Calculations on the Sb_{Ga} defect in zinc-blende gallium arsenide in F-43m, no. 216 with DD-RSH-CAM yield a shortest Sb–As bond length, q = +2 of 2.58 Å, a displacement of Sb from the lattice site in charge state +2 of 0.05 Å, a shortest Sb–As bond length, q = +1 of 2.62 Å, a displacement of Sb from the lattice site in charge state +1 of 0.10 Å, a shortest Sb–As bond length, q = 0 of 2.63 Å and a displacement of Sb from the lattice site in charge state 0 of 0.76 Å.